Calculated properties

| Compound | Symmetry | Case | Method | Result | lab value |
|---|---|---|---|---|---|
| Gd₃La | P6₃/mmc | - | r2SCAN+rVV10 | calculated density 7.33 g/cc; energy above the convex hull of competing phases 20 meV atom⁻¹; cohesive energy per atom 4.26 eV per atom; N(EF) 0.66 per eV per atom | - |
| V₄FeMn₁₅N₂₀ | P4/m | - | r2SCAN | net magnetization 0.20 μB/atom | - |
| NaTiAl2B4 | P63/mmc | - | r2SCAN | mean atomic volume 11.7 A^3/atom | - |
| ordered In₀.₂₅Ga₀.₇₅Sb₀.₇₅As₀.₂₅ | P6₃mc | - | HSE06 | net magnetization 0.00 μB/atom | - |
| (112) VB₂ surface | I4₁/amd | - | r2SCAN | workfunction 4.66 eV | VB2 (P6/mmm): work function 3.95 eV (Richardson work function, thermionic emission) |
| MoLuN₃ | C2/c | - | r2SCAN | net magnetization 0.00 μB/atom | - |
| (001) K₅C₂N₄Br surface | I4/mmm | - | r2SCAN+rVV10 | VBM depth below vacuum 1.53 eV | - |
| Cs6RhPd23Te12 | Immm | - | r2SCAN | calculated density 7.51 g/cc; energy above the convex hull of competing phases 89 meV atom⁻¹; cohesive energy per atom 3.55 eV per atom; N(EF) 0.71 per eV per atom | - |
| Be3SeS2 | Cmc21 | - | r2SCAN, on the structure from HSE06, of the electrons alone, at long wavelengths | n (r²SCAN) 2.275; r²SCAN-calculated refractive index anisotropy Δn 0.029 | - |
| (113) Ag₅Cu₂Pt surface | P4/mmm | - | r2SCAN | workfunction 4.48 eV | - |
| GeP₂N₄ | Pna2₁ | Si dopant on a P site | r2SCAN+rVV10, against HSE06's band edges | dopant acceptor ionization energy EA − EV 0.67 eV; deepest defect level measured from the nearest band edge 0.67 eV | - |
| Mo₃Ge₂Si₄ | Immm | - | r2SCAN | calculated density 7.23 g/cc; energy above the convex hull of competing phases 39 meV atom⁻¹; cohesive energy per atom 5.14 eV per atom; N(EF) 0.07 per eV per atom | - |
| cubic Laves phase Co₂Hf | - | - | r2SCAN | calculated density 12.03 g/cc; energy above the convex hull of competing phases 22 meV atom⁻¹; cohesive energy per atom 5.55 eV per atom; N(EF) 0.43 per eV per atom | - |
| Pd₅MgTe | P4/mmm | - | PBEsol | formation enthalpy -0.46 eV per atom | - |
| SnHf₁₈NiBe₁₇Cs₂Te₁₇ | C2 | - | r2SCAN+rVV10 | mean atomic volume 25.1 A^3/atom | - |
| TcV₂ | P3̄m1 | - | r2SCAN | formation enthalpy -0.37 eV per atom | - |